{"formula": "HfSn2O6", "sg": "Pnnm", "case": "neutral vacant O site (Va_O), oxygen chemical potential at its upper limit", "xc": "DFT-PBEsol", "formation energy [eV]": 4.19}
{"formula": "Cu11Al9", "sg": "P2/m", "case": "(010) surface", "xc": "DFT-r2SCAN", "remark": "on the CuAl side of (010), next to Al, at a higher saddle than the lowest, with the bond at 1.23 Å", "TS energy for N2 bond scission calculated with the r2SCAN meta-GGA [eV]": 0.82}
{"formula": "Ac3Rh2", "sg": "R-3", "xc": "DFT-r2SCAN", "bulk modulus K [GPa]": 51}
{"formula": "ZnBeSe2", "sg": "I-42d", "xc": "a calculation of effective masses (r2SCAN on HSE06's structure, without spin-orbit coupling)", "energy separation between the CBM and the opposite-spin conduction band edge [eV]": 0.00, "splitting between the lowest and next conduction bands at the conduction band minimum [eV]": 0.06, "minimum splitting between the top two valence bands near the VBM [eV]": 0.00, "smallest principal effective mass of holes [m0]": 0.65, "hole effective mass in the heaviest direction [m0]": 0.66, "splitting between the spin-up and spin-down valence band maxima [eV]": 0.00}
{"formula": "HfCuGe", "sg": "Pnma", "case": "(210) surface", "xc": "learned potential, on a structure that it relaxed and DFT didn't", "E_ads of CO (MLIP energy and geometry, no DFT relaxation) [eV]": -1.04}
{"formula": "half-Heusler NbRuSb", "sg": "F-43m", "case": "(110)-oriented surface", "xc": "the study of adsorption in HSE06+D4 (starting from r2SCAN+rVV10's structures)", "remark": "at this coverage", "energy change on hydrogen adsorption using the HSE06 hybrid functional with Grimme's D4 dispersion [eV]": -0.76}
{"formula": "NiRh14", "sg": "P42/mnm", "xc": "DFT-r2SCAN", "total magnetic moment per atom [μB per atom]": 0.91}
{"formula": "Ag26HgF27", "sg": "Fm-3m", "xc": "DFT-HSE06", "D_calc [g cm⁻³]": 6.90, "formation energy with respect to competing phases [meV per atom]": 13}
{"formula": "SrSiF6", "sg": "R-3m", "xc": "r2SCAN+rVV10", "shear modulus G [GPa]": 37, "Young's modulus E [GPa]": 95}
{"formula": "Rh5Te8", "sg": "P-3m1", "case": "(0001) surface", "xc": "r2SCAN+rVV10", "surface energy [J/m²]": 0.58}
{"formula": "LaPd2Al2", "sg": "P4/nmm", "xc": "DFT-r2SCAN", "total magnetic moment per atom [μB per atom]": 0.00}
{"formula": "HoAu3", "sg": "Pmmn", "xc": "DFT-r2SCAN", "ΔEf [eV/atom]": -0.79}
{"formula": "Nb7B6C3", "sg": "Cmmm", "xc": "DFT-r2SCAN", "ΔEf [eV/atom]": -0.77}
{"formula": "K3Ta(O2)4", "sg": "I-42m", "xc": "DFT-r2SCAN", "{001} Wulff area fraction [%]": 7.7}
{"formula": "TaNb2Mo2", "sg": "Cmcm", "case": "(010)-oriented surface", "xc": "DFT-r2SCAN", "surface energy [J/m²]": 2.61}
{"formula": "PdCu2", "sg": "P-3m1", "xc": "r2SCAN with the RPA's correction", "mean formation energy of a set of vacancies (RPA-corrected) [eV]": 1.31}
{"formula": "HgCd3O4", "sg": "Pmn21", "case": "neutral vacant O site (Va_O), oxygen chemical potential at its upper limit", "xc": "DFT-r2SCAN", "formation energy [eV]": 1.80}
{"formula": "Ca6MgAg2", "sg": "Immm", "xc": "DFT-r2SCAN", "volume [Å^3/atom]": 32.9}
{"formula": "TmFeO3", "sg": "Pnma", "case": "(100) surface, on: anion", "xc": "r2SCAN+U", "H adsorption energy at an anion site [eV]": -0.88}
{"formula": "MoTc2B", "sg": "Cmcm", "xc": "DFT-r2SCAN", "total magnetic moment per atom [μB per atom]": 0.00}
{"formula": "LiAlS2", "sg": "I-42d", "xc": "evGW0 from r2SCAN", "lowest direct quasiparticle bandgap at the evGW₀ level [eV]": 5.82}
{"formula": "Bi2Ge2Se5", "sg": "P-3m1", "case": "(0001) surface", "xc": "r2SCAN+rVV10", "ionisation energy [eV]": 5.62}
{"formula": "MgCdO2", "sg": "R-3m", "case": "(10-14)-oriented surface", "xc": "DFT-r2SCAN", "surface energy [J/m²]": 0.84}
{"formula": "Cr5Si3", "sg": "I4/mcm", "xc": "DFT-PBEsol", "total magnetic moment per atom [μB per atom]": 0.00}
{"formula": "Al4SnO7", "sg": "Pmn21", "xc": "DFT-r2SCAN", "total magnetic moment per atom [μB per atom]": 0.00}
{"formula": "MgAg12Zn6", "sg": "R-3", "case": "neutral vacant Mg site (Va_Mg), magnesium chemical potential at its upper limit", "xc": "DFT-r2SCAN", "formation energy [eV]": 1.21}
{"formula": "Mg2C", "sg": "Fm-3m", "case": "Au interstitial (Au_i)", "xc": "the study of a defect (r2SCAN, against HSE06's band edges)", "ΔHf of the defect at EF = E_VBM + Eg/2 in its most favorable growth limit [eV]": 5.43, "interstitial formation energy at mid-gap (elemental reference) [eV]": 3.70}
{"formula": "Al7Ru8IrO32", "sg": "P-1", "xc": "DFT-HSE06", "calculated energy band gap [eV]": 0.71}
{"formula": "Ba3Sn2O7", "sg": "I4/mmm", "xc": "the study of doping limits (r2SCAN, against HSE06's band edges)", "upper limit of the Fermi level under n-type doping, measured down from the CBM [eV]": -0.64, "p-type dopability limit above the valence band edge [eV]": 0.94}
{"formula": "Cu3SbTe4", "sg": "I-42m", "case": "(001)-oriented surface", "xc": "the study of adsorption in HSE06 (starting from r2SCAN+rVV10's structures)", "E_ads(O) from HSE06 [eV]": 1.98, "E_ads(S) from HSE06 [eV]": 1.13, "difference in adsorption energies (O minus S) at the HSE06 level [eV]": 0.853}
{"formula": "MgZn2Se3", "sg": "Cc", "case": "(010)-oriented surface, against: ZnSe", "xc": "r2SCAN+rVV10", "ionization potential (semilocal DFT) [eV]": 6.16, "electron affinity (semilocal DFT) [eV]": 3.85}
{"formula": "chalcopyrite-type CuPN2", "xc": "r2SCANh", "calculated energy band gap [eV]": 3.00}